r2SCAN0 gives Ba2AsI in R3m a computed E_gap of 2.87 eV.
DFT-HSE06 predicts that BaLaAgS3 in Cmcm (-1.5% strain applied along the [001] axis) has a computed E_gap of 2.71 eV.
SG4 gives W2AlC in Cm a computed E_gap of 0.00 eV.
DFT-HSE06 gives TiTa2W in C2 a computed E_gap of 0.00 eV.
HISS predicts that BaZnSn in C2/m has a computed E_gap of 0.00 eV.
DFT-HSE06 gives V2TiO5 in Cmcm a computed E_gap of 1.72 eV.
TPSS predicts that Ag2Cu in P63/mmc has a computed E_gap of 0.00 eV.
HISS predicts that spinel silicon nitride ([001]–[110] shear strain: +5.4%) has a computed E_gap of 4.82 eV. As measured, unstrained Si3N4 (c (cubic), Fd-3m) has a band gap of 4.8 eV.
SOGGA gives LuTi2InC in P4/mmm (on the lattice of ScTi2InC) a computed E_gap of 0.00 eV.
DFT-PBEsol predicts that YbPdAu4 in F-43m has a computed E_gap of 0.00 eV.
optB88-vdW predicts that Al4P3Bi in R3m has a computed E_gap of 0.00 eV.
MN12-SX gives VIrSi in F-43m a computed E_gap of 1.56 eV.
DFT-HSE06 gives BeZn3SeTe3 in R3m a computed E_gap of 2.05 eV.
DFT-HSE06 gives TiTaNbIr in F-43m (-0.5% biaxial strain in the (001) plane) a computed E_gap of 0.00 eV.
DFT-HSE06 gives Sr2Ca2Cd2P2BiSb in Cm a computed E_gap of 0.97 eV.
PBE0 predicts that ordered SrZr0.5Ti0.5O3 in C2/m (-1.6% (001) biaxial strain) has a computed E_gap of 4.96 eV.
DFT-HSE06 gives Ca2RhAgGa in Imm2 a computed E_gap of 0.00 eV.
DFT-r2SCAN predicts that BaSrCaFeO6 in F-43m has a computed E_gap of 0.00 eV.
PBEsol+DMFT gives D019 Fe3Ga (-0.8% (10-10) biaxial strain) a computed E_gap of 0.00 eV.
r2SCAN+D3(BJ) predicts that BaCO3 (barium carbonate) in C2/m has a computed E_gap of 4.84 eV.
DD-r2SCANH gives ordered Ba0.5Ca0.5InAlTe4 in P422 a computed E_gap of 1.76 eV.
DFT-PBEsol predicts that Sr2ScO3Cl in P4/nmm (+3% uniaxial strain along [110], other dimensions held) has a computed E_gap of 3.90 eV.
DFT-HSE06 gives FeIr2Al3 in P4/mmm a computed E_gap of 0.00 eV.
r2SCANh+SOC gives MgGa2HfO6 in R3 (+2.4% strain applied along the [11-20] axis) a computed E_gap of 5.16 eV.